DFT results

compound  symmetry  case  method  remark  apparent carrier density from the size of the mean Hall coefficient at 295 K [×10²² cm⁻³]  Hall mobility at 295 K per nm of mean free path [cm²/(V s)]
cubic La3Pt3Bi4  I-43d  r²SCAN geometry  PBEsol + Boltzmann transport with a constant mean free path  the same calculation in r2SCAN missed its lab check; without dispersion, so weakly bound layers or chains may lie too far apart  1.07  1.49